Computed values

At the PBEsol+SOC level, a slab cut parallel to the (100) plane of ordered PtGe₀.₅Si₀.₅ (thickness ≈ 7 Å, indexed as {110} in the underlying tetragonal cell, Sn substituted for the outermost Ge) shows a density of states N(E) averaged over approximately E_F ± 0.2 eV of 0.355 states/eV per atom.

At the GGA-PBEsol level, ordered NiGe₀.₅Si₀.₅ [#4] shows a density of states N(E) averaged over approximately E_F ± 0.2 eV of 0.366 states/eV per atom.

According to DFT-LDA, a sheet of SnCuO2 [P4mm] (2 layers) (remark: doubtful) has a density of states N(E) averaged over approximately E_F ± 0.2 eV of 0.325 states/eV per atom.

At the GGA-PBE level, a (0 0 1) slab of ordered PdGe₀.₅Si₀.₅ [#11] (slab thickness = 12.6 Å) shows a density of states N(E) averaged over approximately E_F ± 0.2 eV of 0.425 states/eV per atom.

According to GGA-PBEsol, the (10-10) surface of hcp Pd [P63/mmc] (4.7 Å film) has a density of states N(E) averaged over approximately E_F ± 0.2 eV of 1.753 states/eV per atom.

According to GGA-PBE, a (0 1 0) slab of Ta-W compound TaW₂ [#69] (slab thickness = 4.6 Å) has a density of states N(E) averaged over approximately E_F ± 0.2 eV of 1.181 states/eV per atom.

According to PBE+D3(BJ), a (001) film of AlCu (about 13 Å thick (on the ordered crystal's own axes), with Au for the outermost Cu) has a density of states N(E) averaged over approximately E_F ± 0.2 eV of 0.296 states/eV per atom.

At the GGA-PBEsol level, the (100) surface of LiTiO2 [I41/amd] (6.1 Å film) shows a density of states N(E) averaged over approximately E_F ± 0.2 eV of 0.241 states/eV per atom.

At the PBE+D3(BJ) level, the titanium tin sulfide TiSnS₄ [#12] shows a density of states N(E) averaged over approximately E_F ± 0.2 eV of 0.168 states/eV per atom.

According to GGA-PBEsol, the (100) surface of orthorhombic PtSi [Pnma] (5.6 Å film) has a density of states N(E) averaged over approximately E_F ± 0.2 eV of 0.547 states/eV per atom.

At the r2SCAN meta-GGA level, a slab cut parallel to the (001) plane of nickel monogermanide (NiGe) (film thickness ~12 Å) shows a density of states N(E) averaged over approximately E_F ± 0.2 eV of 0.424 states/eV per atom.

At the GGA-PBEsol level, the (110) surface of NiPdSi [F-43m] (5.9 Å film) shows a density of states N(E) averaged over approximately E_F ± 0.2 eV of 0.334 states/eV per atom.

According to GGA-PBEsol, a slab cut parallel to the (100) plane of palladium nickel germanide PdNiGe₂ (approximately 9 Å thick, indexed in the ordered unit cell, with Co on the outermost Ni sites) has a density of states N(E) averaged over approximately E_F ± 0.2 eV of 0.540 states/eV per atom.

According to rev-vdW-DF2, a sheet of α-TiCl3 [R-3] (1 layer) has a density of states N(E) averaged over approximately E_F ± 0.2 eV of 0.699 states/eV per atom, a spin polarization near E_F of 99.93 % and a highest spin moment of any atom of 0.834 Bohr magnetons.

According to GGA-PBE, a (0 1 0) slab of ordered Hf₀.₅Zr₀.₅H₂ [#12] (slab thickness = 7.0 Å) has a density of states N(E) averaged over approximately E_F ± 0.2 eV of 0.365 states/eV per atom.

According to GGA-PBE, TaWSe4 [Cm] has a density of states N(E) averaged over approximately E_F ± 0.2 eV of 0.490 states/eV per atom.

According to GGA-PBEsol, a slab cut parallel to the (0001) plane of vanadium disilicide (VSi₂) (roughly 8 Å in thickness, outermost V sites occupied by Ta) has a density of states N(E) averaged over approximately E_F ± 0.2 eV of 0.728 states/eV per atom.

According to revPBE+SOC, a (112̄0) slab of hcp elemental thallium (slab thickness = 10.3 Å) (remark: doubtful) has a density of states N(E) averaged over approximately E_F ± 0.2 eV of 0.539 states/eV per atom.

According to r2SCAN meta-GGA, the (001) surface of CrSi [P213] (11.4 Å film) (remark: doubtful) has a density of states N(E) averaged over approximately E_F ± 0.2 eV of 0.946 states/eV per atom.

According to GGA-PBE, a (0 1 0) slab of chromium(III) tantalate (CrTaO₄) [#65] (slab thickness = 13.1 Å) has a density of states N(E) averaged over approximately E_F ± 0.2 eV of 0.115 states/eV per atom, a spin polarization near E_F of 99.98 % and a highest spin moment of any atom of 2.800 Bohr magnetons.

At the GGA-PBE level, a (0 1 0) slab of CoNiGeSi [#31] (slab thickness = 10.7 Å) shows a density of states N(E) averaged over approximately E_F ± 0.2 eV of 0.800 states/eV per atom.

At the rev-vdW-DF2 level, a (112̄0) slab of zirconium molybdenum nitride ZrMoN₂ [#187] (slab thickness = 6.0 Å) shows a density of states N(E) averaged over approximately E_F ± 0.2 eV of 0.894 states/eV per atom.

At the GGA-PBEsol level, a (1 1 0) slab of W-Mo compound W₄Mo₃ [#139] (slab thickness = 4.4 Å) (remark: doubtful) shows a density of states N(E) averaged over approximately E_F ± 0.2 eV of 0.897 states/eV per atom.

According to GGA-PBEsol, the (100) surface of NbNiAl2 [I-4m2] (5.7 Å film) has a density of states N(E) averaged over approximately E_F ± 0.2 eV of 0.732 states/eV per atom.

According to GGA-PBE, ScVNO [R3m] (remark: doubtful) has a density of states N(E) averaged over approximately E_F ± 0.2 eV of 0.585 states/eV per atom and a Fermi-surface average of v_F of 3.304 10⁵ m/s.

At the GGA-PBEsol level, a (001) film of Hf2Au (about 12 Å thick) shows a density of states N(E) averaged over approximately E_F ± 0.2 eV of 1.383 states/eV per atom.

According to GGA-PBEsol, the chromium iron telluride CrFeTe₂ [#164] has a density of states N(E) averaged over approximately E_F ± 0.2 eV of 0.477 states/eV per atom, a Fermi-surface average of v_F of 3.809 10⁵ m/s, a spin polarization near E_F of 69.58 % and a highest spin moment of any atom of 2.812 Bohr magnetons.

According to r2SCAN meta-GGA, a slab cut parallel to the (100) plane of Ru-Co compound RuCo₂ (~9 Å slab cut parallel to {10-12} of the hexagonal parent structure, with Ir occupying the outermost Co sites) has a density of states N(E) averaged over approximately E_F ± 0.2 eV of 1.053 states/eV per atom, a spin polarization near E_F of -13.04 % and a highest spin moment of any atom of 1.852 Bohr magnetons.

According to vdW-DF2, a (101̄0) slab of Ni-Cd-Sn compound NiCdSn₂ [#164] (slab thickness = 11.0 Å) has a density of states N(E) averaged over approximately E_F ± 0.2 eV of 0.598 states/eV per atom.

At the GGA-PBE level, the W-Mn compound W₃Mn [#166] shows a density of states N(E) averaged over approximately E_F ± 0.2 eV of 0.768 states/eV per atom, a Fermi-surface average of v_F of 4.643 10⁵ m/s, a spin polarization near E_F of 39.89 % and a highest spin moment of any atom of 1.868 Bohr magnetons.

At the r2SCAN meta-GGA level, δ′-LiAl₃ shows a density of states N(E) averaged over approximately E_F ± 0.2 eV of 0.292 states/eV per atom and a Fermi-surface average of v_F of 12.58 10⁵ m/s.

At the PBE+SOC level, a (0 0 1) slab of rock salt hafnium(IV) carbide [#225] (slab thickness = 9.3 Å) shows a density of states N(E) averaged over approximately E_F ± 0.2 eV of 0.170 states/eV per atom.